First-principles data

When a surface Al atom (bonded to 5 O; 1.5 Å below the adsorbate-free surface's top heavy atom; one of 2 alike) beside the adsorbed product of the step HfCl3* → HfCl2* + Cl* (earlier: HfCl4 dissociates at its bond to Cl) on bare α-Al₂O₃ (0001) substrate (adsorbate coverage of 0.73 per nm²) is calculated with r2SCAN ΔSCF on r2SCAN+rVV10 geometries (remark: its lab check passed, but had no case like this; the product may have lower forms), the ΔBE(Al 2p3/2) vs. the substrate peak is 0.19 eV, the Al 2p3/2 core-level shift excluding final-state screening, relative to the same line of the substrate is 0.04 eV and the final-state relaxation term in BE(Al 2p3/2) − BE(substrate Al 2p3/2) is 0.15 eV. When adsorbed BF₃ on the hydroxylated (1̄11) surface of monoclinic HfO₂, with 2.3 terminal and 2.3 bridging OH groups per nm² (molecularly adsorbed at 0.76 per nm²) is calculated with ωB97M-V//r2SCAN+rVV10 (remark: not checked against measurements), the adsorption energy (negative if bound) is -2.09 eV. When the etch step (*CH2)(*O)2SiF + HF(g) + HF(g) → (*CH2)(*O)SiF2 + *OH + HF(g) (HF breaking the Si-O back bond, with a second HF as the proton's relay; CH2 in place of one of the site's O neighbours) on hydroxylated (101) face of α-cristobalite (SiO₂) bearing 4.9 Q³ silanols per nm² (1.63 nm² slab model) is calculated with HSE06-D3(BJ)//r2SCAN+rVV10 with a ωB97M-V cluster correction (remark: r2SCAN+rVV10 missed its lab check on barriers; a higher saddle may lie on the way), the forward barrier from the adsorbed state is 1.85 eV, the relative TS energy (separated reactants = 0) is 0.58 eV and the reverse barrier height measured from the adsorbed product state is 0.91 eV. When a Ga atom (neighbours O at 1.83, 1.84 and 1.92 Å; H at 1.62 Å; nearest metal In at 3.08 Å; 1.62 Å from the defect) at an O vacancy holding one H (charge +1; as H on metal; the missing O was bonded to 2 In and 1 Ga; nearest metals Ga at 1.8 Å, In at 2.2 Å, In at 3.0 Å, Ga at 3.7 Å and Ga at 3.7 Å) in am-InGaZnO₄ is calculated with HSE06 ΔSCF on r2SCAN geometries (remark: not checked against measurements; a learned potential made the glass; without the cell's charged background, about 0.2 eV higher per unit of positive charge), the Ga 2p XPS binding energy shift vs. the mean over Ga atoms in the defect-free film is 0.33 eV.